TaCo2 (space group Fd-3m), -0.75% biaxial strain in the (001) plane by GGA-PBEsol → density of states within about 0.2 eV of the Fermi level 1.396 states/eV per atom, spin polarisation near the Fermi level -15.35 %, largest spin moment on one atom 0.296 μB, energy relative to the unstrained cell 1.973 meV/atom, mean in-plane stress, positive in tension -3.439 GPa
PbSiO<sub>3</sub> (space group Pmmn), at the lattice parameters of PbCO<sub>3</sub> by HSE → electron effective mass 0.88 electron masses
TbPtC2 (space group Amm2) by PET-OMat-S (machine-learned potential) → volume 13.9 Å³ per atom
CrZrTaC3 (space group Imm2) by SevenNet-0 (machine-learned potential) → shear modulus (Hill average) 118.3 GPa, Young's modulus (Hill average) 306.1 GPa, Poisson's ratio (Hill average) 0.293, longitudinal speed of sound in a polycrystal 6.741 km/s, transverse speed of sound in a polycrystal 3.646 km/s, elastic Debye temperature 541.5 K
Zr<sub>3</sub>IrCoNiAl<sub>3</sub> (space group P-6) by LAK → density of states within about 0.2 eV of the Fermi level 0.473 states/eV per atom
Al<sub>3</sub>Co<sub>4</sub>Ag (space group P3m1) by PET-OMat-S (machine-learned potential) → volume 13.2 Å³ per atom
Hf<sub>3</sub>W (space group Immm), at the lattice parameters of Ta<sub>3</sub>W by WC → density of states within about 0.2 eV of the Fermi level 1.061 states/eV per atom, mean Fermi velocity 4.157 10⁵ m/s
ZnSb2 (space group P-3m1) by r²SCAN → volume 24.7 Å³ per atom
CdI2-type ZrTe<sub>2</sub>, +2% strain applied along the [11-20] axis by DFT-LDA → volume 27.6 Å³ per atom
Ru<sub>2</sub>Co<sub>4</sub>Cu (space group R3m) by MACE-MPA-0 (machine-learned potential) → shear modulus (Hill average) 104.6 GPa, Young's modulus (Hill average) 269.1 GPa, elastic constant C11 391.4 GPa, elastic constant C12 152.1 GPa, elastic constant C13 111.2 GPa, elastic constant C33 368.2 GPa
ordered Hf<sub>0.5</sub>Zr<sub>0.5</sub>Si (space group P4/mmm) by r²SCAN → lattice constant a 3.798 Å, lattice constant c 5.370 Å, density 6.985 g/cm³, mean distance to the nearest neighbour 2.685 Å, shortest distance from Hf to its first shell of neighbours 2.685 Å, longest distance from Hf to its first shell of neighbours 2.686 Å
C<sub>5</sub>H<sub>5</sub>FBrN (space group P2<sub>1</sub>/m), at 1.5 GPa by r2SCAN+D3(BJ) (remark: doubtful) → hole mass (harmonic mean over directions) 1.941 m_e
NiSiP<sub>2</sub> (space group P-4m2), -0.5% (001) biaxial strain by GAM → volume 16.7 Å³ per atom
ScHI<sub>2</sub> (space group R3m), under +1.5% shear between [1-100] and [0001] by rVV10 → energy relative to the unstrained cell 0.134 meV/atom, shear stress 0.122 GPa, hole mass (harmonic mean over directions) 1.253 m_e
BaSrAl4O8 (space group P-31m) by WC → calculated smallest direct gap 4.431 eV
ordered Na<sub>0.75</sub>Li<sub>0.25</sub>Se (space group Amm2) by r²SCAN → hole mass (harmonic mean over directions) 1.994 m_e
ordered Hf<sub>0.8</sub>Zr<sub>0.2</sub>S<sub>1.2</sub>Se<sub>0.8</sub> (space group P3m1), at 1 GPa by PET-OMat-S+D3(BJ) (machine-learned potential) → volume 22.1 Å³ per atom
Al4P3As (space group R3m) by GGA-PBEsol → hole mass (harmonic mean over directions) 0.337 m_e, shear modulus (Hill average) 44.08 GPa, Young's modulus (Hill average) 112.3 GPa, elastic constant C11 150.4 GPa, elastic constant C12 53.95 GPa
SiF<sub>4</sub> (space group C2/c) by r2SCAN+D3(BJ) → density 2.547 g/cm³, mean distance to the nearest neighbour 1.561 Å, β of the conventional cell 117.0 °, mean distance from the Si site to its 4 nearest neighbours 1.561 Å; vs expt.: SiF4 (phase not stated): density 2.133 g/cm³ (90 K)
Pt<sub>5</sub>Ni<sub>3</sub> (space group P4/mmm), ferromagnetic by GGA-PBEsol → density of states within about 0.4 eV of the Fermi level 1.466 states/eV per atom, spin polarisation near the Fermi level -31.10 %, largest spin moment on one atom 0.772 μB
TiV2Mn (space group Fm-3m), on the lattice of TiV2Mo by GGA-PBEsol → elastic constant C12 63.99 GPa, elastic constant C44 18.09 GPa, largest spin moment on one atom 0.186 μB, Poisson's ratio (Hill average) 0.368, longitudinal speed of sound in a polycrystal 4.905 km/s, transverse speed of sound in a polycrystal 2.238 km/s
Pb<sub>2</sub>SnHf<sub>3</sub>O<sub>9</sub> (space group P4/mmm) by MACE-MPA-0 (machine-learned potential) → formation energy -2.67 eV per atom
ZnAc2O4 (space group I4/mmm), +1% biaxial strain in the (001) plane by r²SCAN → electron effective mass 0.50 electron masses
InTa3Bi5 (space group P6/mmm), -3% biaxial strain in the (10-10) plane by rev-vdW-DF2 → calculated band gap 0.00 eV
BaSc<sub>2</sub>B<sub>2</sub>O<sub>7</sub> (space group Cmcm) by r2SCAN-L → hole mass (harmonic mean over directions) 2.495 m_e
ordered ZnS<sub>0.5</sub>Se<sub>0.25</sub>Te<sub>0.25</sub> (space group Pm), -0.8% (001) biaxial strain by HSE → longest distance from Se to its first shell of neighbours 2.489 Å, strain normal to the (001) plane 0.646 %
MgRhCo<sub>2</sub>C (space group P4/mmm) by mBEEF → density of states within about 0.2 eV of the Fermi level 0.290 states/eV per atom, spin polarisation near the Fermi level -8.14 %, largest spin moment on one atom 0.742 μB
Sb<sub>4</sub>Te<sub>3</sub> (space group R-3m), -4.5% strain applied along the [11-20] axis by HSE → calculated band gap 0.00 eV
NbNi<sub>4</sub>Co (space group F-43m) by r²SCAN → lowest optical phonon at the zone centre (negative if imaginary) 94.93 cm⁻¹
Ba3BiAs4 (space group Immm), +2.25% uniaxial strain along [001] by r²SCAN → lattice constant a 4.857 Å, lattice constant b 6.422 Å, lattice constant c 17.54 Å, density 5.588 g/cm³, mean distance to the nearest neighbour 2.869 Å, shortest distance from As to its first shell of neighbours 2.445 Å
Y2Co5P2 (space group P4/mmm) by PET-OMat-S (machine-learned potential) (remark: without LO-TO splitting) → highest zone-center phonon 438 cm⁻¹
ordered Ga<sub>0.875</sub>Al<sub>0.125</sub>S (space group P3m1) by rVV10 → shear modulus (Hill average) 20.47 GPa, Young's modulus (Hill average) 51.55 GPa, elastic constant C11 106.9 GPa, elastic constant C12 29.21 GPa, elastic constant C13 11.87 GPa